Computed values

Sb<sub>5</sub>Se<sub>5</sub>S<sub>2</sub>(1 0 0) surface (C2/m, no. 12), 13.1 Å thin film by DFT-HSE06 (remark: doubtful: it includes the strain energy of another functional's geometry) => surface energy σ 0.04 J/m²
ScZn2 (P6/mmm), (11-20) surface, 8.6 Å film by DFT (LDA) => density of electronic states g(E) within roughly 0.2 eV on either side of the Fermi level 1.188 states/eV per atom
Rb<sub>2</sub>In<sub>2</sub>As<sub>2</sub>O (C2/m, no. 12) by DFT-r2SCAN (remark: doubtful) => directional harmonic mean hole mass ⟨1/m<sub>h</sub>*⟩⁻¹ 0.481 m₀
FrAuSe(1 0 0) surface (Cmcm, no. 63), 3.6 Å thin film by sX-LDA => conduction band minimum below the vacuum level 2.61 eV
Sr<sub>2</sub>TiPd<sub>3</sub>As<sub>4</sub> (P-4m2, no. 115), neutral Pd-on-Ti antisite (Pd<sub>Ti</sub>), simulation box of 40 atoms by r2SCAN+rVV10 => density of electronic states g(E) within roughly 0.4 eV on either side of the Fermi level 0.378 states/eV per atom
palladium selenite (PdSeO<sub>3</sub>), neutral Pd-on-Se antisite (Pd<sub>Se</sub>) in a sheet, pure-element reservoirs, 40-atom supercell by DFT-HSE06 (remark: doubtful: it includes the strain energy of another functional's geometry) => ΔE<sub>f</sub> 4.11 eV
sodium nitride (Na<sub>3</sub>N) (Pm-3m, no. 221) by DFT-HSE06 => theoretical band gap 0.00 eV
LaOH(11-20) surface (R-3m, no. 166), 4.0 Å thin film by r2SCAN+D4+SOC => surface energy σ 0.93 J/m²
ordered YTe<sub>0.5</sub>Se<sub>0.5</sub> (P4mm, no. 99), I incorporated on the Te sublattice (I<sub>Te</sub>), substituted fraction x = 1/8 by DFT-r2SCAN => density of electronic states g(E) within roughly 0.4 eV on either side of the Fermi level 0.476 states/eV per atom
SrPdRhGe<sub>2</sub> (P4/nmm, no. 129), neutral Rh vacancy (V<sub>Rh</sub>), pure-element reservoirs, 30-atom supercell by vdW-DF3-opt2 (remark: doubtful: it includes the strain energy of another functional's geometry) => ΔE<sub>f</sub> 2.09 eV
PtNi<sub>5</sub>(1 1 0) surface (P4/mmm, no. 123), 10.9 Å thin film by DFT-PBEsol => density of electronic states g(E) within roughly 0.2 eV on either side of the Fermi level 1.598 states/eV per atom, spin polarization near the Fermi level -75.39 %, maximum atom-resolved spin moment 0.782 Bohr magnetons
ordered ScAs<sub>0.5</sub>Sb<sub>0.5</sub> (P4/mmm, no. 123) by mBEEF => theoretical band gap 0.00 eV
SrPtZn (P4/nmm), (100) surface, 6.5 Å film by PET-MAD-S 1.6 (machine-learned potential) => surface energy σ 0.94 J/m²
V3Cu (Cmmm), (010) surface, 3.9 Å film by r2SCAN+D3(BJ) => surface energy σ 2.86 J/m²
TiNb<sub>4</sub> (I4/m, no. 87) by SevenNet-0 (machine-learned potential) => average volume per atom 18.0 Å^3/atom
LiNbTe2 (P63/mmc), neutral Li-on-Nb antisite, 32-atom cell by DFT-PBEsol => mean outward NN displacement Δr around the defect 0.026 Å, maximum host-atom displacement 0.179 Å
CaMgAuIn(1 1 0) surface (Cmc2<sub>1</sub>, no. 36), 8.2 Å thin film by DFT-r2SCAN => surface energy σ 1.02 J/m²
Ba<sub>3</sub>MoO<sub>6</sub>(0 1 0) surface (C2/m, no. 12), 9.1 Å thin film by HISS (remark: doubtful: it includes the strain energy of another functional's geometry) => surface energy σ 0.86 J/m²
Ag<sub>5</sub>Cu<sub>2</sub>(11-20) surface (R-3m, no. 166), 4.2 Å thin film by DFT-PBEsol => surface energy σ 1.27 J/m²
LaLu2TaO7 (Cmcm), Ti substituting for Ta, 1 in 4 by r2SCAN+D3(BJ) (remark: doubtful: the moment doesn't fit the electron count, so bands are partly filled on this k-mesh) => total spin magnetic moment of the cell 0.693 Bohr magnetons, maximum atom-resolved spin moment 0.071 Bohr magnetons
ordered In<sub>0.375</sub>Ga<sub>0.625</sub>P<sub>0.875</sub>As<sub>0.125</sub> (Pmm2, no. 25), neutral In-on-P antisite (In<sub>P</sub>) (site 1 of 7), simulation box of 32 atoms by DFT (LDA) (remark: doubtful) => total spin magnetic moment of the cell 0.000 Bohr magnetons
Mg<sub>3</sub>RhAl<sub>3</sub>Si<sub>2</sub>(10-10) surface (P-62m, no. 189), 17.4 Å thin film by DFT-PBEsol => surface energy σ 1.07 J/m²
ZrAgAl(11-20) surface (P-6m2, no. 187), 4.5 Å thin film by DFT-r2SCAN => density of electronic states g(E) within roughly 0.2 eV on either side of the Fermi level 1.287 states/eV per atom
In<sub>4</sub>Sn<sub>4</sub>BiSb<sub>3</sub> (P-43m, no. 215) by DFT-r2SCAN (remark: doubtful) => density of electronic states g(E) within roughly 0.4 eV on either side of the Fermi level 0.334 states/eV per atom
In<sub>2</sub>Ga<sub>2</sub>Al<sub>3</sub>N<sub>7</sub> (Cm, no. 8), neutral Al-on-In antisite (Al<sub>In</sub>) (site 1 of 2), simulation box of 28 atoms by DFT-r2SCAN => theoretical widest DOS gap near the Fermi level E<sub>F</sub> 2.132 eV, theoretical energy separation between the highest filled and lowest empty states 2.132 eV
ZrTiNbN3 (I4mm) by DFT-PBEsol => second-order elastic constant C<sub>33</sub> 566.0 GPa, second-order elastic constant C<sub>44</sub> 120.1 GPa, Poisson's ratio (Voigt–Reuss–Hill average) 0.265, polycrystalline P-wave velocity 8.342 km s⁻¹, S-wave velocity of the polycrystalline material 4.718 km s⁻¹, θ<sub>D</sub> from elastic constants 710.7 K
BaCuGa2 (Cmcm) by DFT-r2SCAN => cell parameter a 4.133 Å, lattice parameter b 12.34 Å, length of lattice vector c 7.163 Å, theoretical density 6.189 g/cm^3, average nearest-neighbour interatomic distance 2.711 Å, shortest interatomic distance 2.485 Å
AgInHfS3 (Cmcm) by DFT-HSE06 => theoretical band gap 1.33 eV
Ag<sub>2</sub>SnSTe<sub>2</sub> (Cm, no. 8), Bi incorporated on the Te sublattice (Bi<sub>Te</sub>), substituted fraction x = 1/12 by DFT-HSE06 (remark: doubtful: it includes the strain energy of another functional's geometry) => substitutional energy 1.59 eV
Ag5Al3 (P-4m2), Si substituting for Al (next to 8 Ag and 4 Al), 1 in 12 by PET-OMAD-S (machine-learned potential) => substitutional energy 0.72 eV
CrFeCo<sub>2</sub> (I-4m2, no. 119) by DFT (LDA) (remark: doubtful) => total magnetic moment per atom 0.48 μ_B/atom
Zr2PtGa2 (P4/mbm) by MACE-MPA-0 (machine-learned potential) => second-order elastic constant C<sub>44</sub> 103.9 GPa, Poisson's ratio (Voigt–Reuss–Hill average) 0.283, polycrystalline P-wave velocity 4.829 km s⁻¹, S-wave velocity of the polycrystalline material 2.659 km s⁻¹, θ<sub>D</sub> from elastic constants 336.3 K